Calculations on the SnS₂(1L)/Ga₂Se₃(1L) stack (polar Ga₂Se₃, α-In₂Se₃ prototype) (1×1 on 1×1 cells, the polar layer strained to fit, as the polar layer's dipole switches from away from SnS2 to toward it) with optB86b-vdW (remark: not checked against measurements; rough, as the gap is nearly or fully closed) yield a change in the electrostatic potential jump across the slab (upper minus lower vacuum) of 1.700 V. With LAK on r2SCAN geometries, we obtain for GaSb:Se (F-43m, N_Se = 5.5×10²⁰ cm⁻³, 3.12% of Sb sites) (periodic array of neutral dopants, at the undoped r2SCAN+rVV10 lattice, no spin-orbit coupling) (remark: the same calculation in HSE06 missed its lab check; the sampled k-points may miss some valleys) a blue shift of the absorption edge of the undoped host at the same electron concentration in jellium of 0.494 eV, an optical effective mass for the same electron doping modelled by a uniform neutralising background instead of dopants of 0.178 mₑ and an unscreened ωp of the jellium-compensated pristine host at equal electron concentration of 2.06 eV. Calculations on an O atom (bonded to 2 Ga and 2 Zn; 2.81 Å from the defect) at an O vacancy holding one H (charge -1; as H on metal; the missing O was bonded to 2 Ga and 1 Zn; nearest metals Ga at 1.7 Å, Zn at 2.0 Å, Ga at 2.5 Å, Zn at 3.0 Å and Ga at 3.1 Å) in amorphous Ga-Zn oxide (Ga:Zn = 2:1) with HSE06 on r2SCAN geometries (remark: such values missed their lab check; a learned potential made the glass; metals trap two of the electrons) yield a nuclear quadrupole coupling constant C_Q of ¹⁷O of -4.06 MHz. With r2SCAN+rVV10, we obtain for an isolated W adatom on Cu(111) with 25% Mn in the top layer (remark: this method missed its lab check on metal adatoms; functionals disagree on its spin; the added element's arrangement is assumed) an adatom adsorption energy E_ads (gas-phase atom as zero, negative if bound) of -3.789 eV. Calculations on SiMe3(NMe2) adsorbed on β-Si3N4(10-10) with 4.5 NH2 and 4.5 NH per nm² (coverage 0.76 per nm², intact) with r2SCAN+rVV10 yield a closest nonbonded H···H contact between adsorbate and surface of 2.02 Å and a largest adsorption-induced change in Si-N bond length of 0.012 Å. With HSE06 on r2SCAN geometries, we obtain for a Ga atom (bonded to 5 O; 3.20 Å from the defect) at interstitial H (charge -1; as H on metal; nearest metals Ga at 1.6 Å, Ga at 1.7 Å, Ga at 2.7 Å, Ga at 3.1 Å and Ga at 3.1 Å) in a-In-Ga-O (cation ratio In:Ga = 1:5) (remark: such values missed their lab check; a learned potential made the glass; usually not the lowest form at this charge) a nuclear quadrupole coupling constant C_Q of ⁷¹Ga of 15.7 MHz. With ωB97M-V with measured sublimation enthalpies, we obtain for the reaction Ru(Me-amd)2(CO)2(g) + 3/2 SiH4(g) → Ru(s) + 3/2 SiH3N(C(CH3)(NCH3))(CH3)(g) + 1/2 C2H6(g) + CH2NH(g) + 2 CO(g) (Me-amd: N,N'-dimethylacetamidinate) (remark: this method missed its lab check) a ΔH_rxn(298 K) of 0.07 eV. Calculations on the band of the Si-H stretch of SiH bonded to Ge and two Si (one mode per cell) at the reacting site after the step Ge2H6(g) → Ge2H5* + H* (at the two atoms of one dimer (bare Si and bare Ge)) on Si(001)-(2×1) surface terminated with hydrogen except at the reaction site (2.4 nm² cell) with rev-vdW-DF2 (remark: the product may have lower forms) yield an average interatomic distance in the bonds that stretch of 1.506 Å. Calculations on a Tc-for-Si substitution in 4H-silicon carbide (space group P6₃mc) (4H polytype, charge +1, spin 1, on the quasi-cubic site of Si, about C3v symmetry, nucleus: Si with 4 C at 1.87 to 1.91 Å, 3.09 Å from the atom with the most spin, mean of 3 alike) with r2SCAN on HSE06 geometries (remark: the isotropic part lacks core polarization) yield a ²⁹Si isotropic hyperfine coupling constant of -24.7 MHz and a b(²⁹Si) (A∥ = a + 2b) of -2.20 MHz. Calculations on Cr on Ge's site in rutile GeO2 (space group P42/mnm) (in its lowest form at each charge) with r2SCAN meta-GGA (remark: not checked against measurements) yield a relaxation volume for q = +1, EF at the VBM of 0.0 Å³ and a defect relaxation volume in charge state +1 at EF = E_CBM of 8.3 Å³. Calculations on the surface reaction RuCl₂(CO)₃(ads) + H(ads) → RuCl(CO)₃(ads) + HCl(ads) on Al/Ru-terminated RuAl(110) with harmonic transition-state theory on optB88-vdW//rev-vdW-DF2 (remark: the same calculation in rev-vdW-DF2 missed its lab check on barriers; the barrier may be too low, as DFT didn't follow the whole path; the saddle is mainly another motion than the bond's breaking) yield a 200 °C forward rate constant per site at unit coverages, log10(k/s⁻¹) of -1.6, a 300 °C forward rate constant per site at unit coverages, log10(k/s⁻¹) of 1.2, a 400 °C forward rate constant per site at unit coverages, log10(k/s⁻¹) of 3.2 and a log10 of the reverse rate constant in s⁻¹ at 300 °C, per site at unit coverages of 9.0. Calculations on gaseous MoCp(allyl)(CO) (name: (allyl)(carbonyl)(cyclopentadienyl)molybdenum) with G0W0@ωB97X-D3(BJ)//ωB97X-D3(BJ) (remark: not checked against measurements; a ground state's spin is unsure) yield an ionization energy of occupied level 1, counted from the highest, degenerate levels grouped of 6.9 eV, an ionization energy of occupied level 2, counted from the highest, degenerate levels grouped of 7.2 eV, an ionization energy of occupied level 3, counted from the highest, degenerate levels grouped of 8.7 eV, an ionization energy of occupied level 4, counted from the highest, degenerate levels grouped of 9.6 eV, an ionization energy of occupied level 5, counted from the highest, degenerate levels grouped of 10.4 eV and an ionization energy of occupied level 6, counted from the highest, degenerate levels grouped of 12.6 eV.